Calculated properties

Crystal  Symmetry  System  Theory  Remark  Isotropic ³¹P hyperfine coupling a [MHz]  Axial ³¹P hyperfine coupling b (A∥ = a + 2b) [MHz]
zinc-blende InP  F-43m  Mg on In's site next to P on In's site, charge 0, spin 1/2, about C1 symmetry, nucleus: P with 3 P at 2.23 to 2.27 Å, part of the defect, 2.64 Å from the atom with the most spin  PBEsol on HSE06 geometries  the isotropic part lacks core polarization; in a test radical the isotropic part was over 25% off the all-electron value  1990  27.9
cubic gallium phosphide  -  N substitutional on P complexed with a Si substitutional on Ga, charge 0, spin 1/2, about Cs symmetry, nucleus: P with 4 Ga at 2.36 to 2.38 Å, 6.13 Å from the atom with the most spin, mean of 2 alike  r²SCAN on HSE06 geometries  probably depends on the cell's size; the isotropic part lacks core polarization  89.1  2.83